Simulation summary

Formula & Symmetry & Functional & Remark & E_form [eV/atom] \\
\hline
NbGe & P63/mmc & HSE06 & doubtful: it includes the strain energy of another functional's geometry & -0.09 \\
Ag8Ge & I4/mmm, #139 & r2SCAN-L & doubtful: it includes the strain energy of another functional's geometry & 0.06 \\
AgMgCa & I4mm, #107 & r2SCAN & - & -0.18 \\
ordered Sr0.5Ca0.5S & R-3m, #166 & MACE-MPA-0 (machine-learned potential) & - & -2.15 \\
ordered Sr2Se0.5S2.5 & Cm, #8 & AM05 & doubtful: it includes the strain energy of another functional's geometry & -1.53 \\
ordered ScOBr0.5I0.5 & P4mm, #99 & r2SCAN+D3(BJ) & - & -3.03 \\
ordered Sr0.5Ca0.5HfO3 & Imm2, #44 & MS0 & - & -3.58 \\
ScZrIn & I4mm & OFR2 & - & -0.33 \\
N2Te3O2 & C2/c & rVV10 & - & 0.14 \\
SrBa2H3O3Br3 & R3, #146 & r2SCAN & - & -2.24 \\
Ta3W2 & I4/mmm & AM05 & doubtful: it includes the strain energy of another functional's geometry & -0.08 \\
TiZr2Pb3O9 & P3m1, #156 & PBEsol & - & -2.47 \\
TiZrHfO6 & P3m1, #156 & r2SCAN+rVV10 & doubtful: it includes the strain energy of another functional's geometry & -3.42 \\
Mn2PrSiGe & Cmcm, #63 & MS1 & doubtful: it includes the strain energy of another functional's geometry & -0.52 \\
AlNb4C2As & P-6m2, #187 & r2SCAN & - & -0.68 \\
Ti3C2P & P6_3/mmc, #194 & LDA & - & -1.07 \\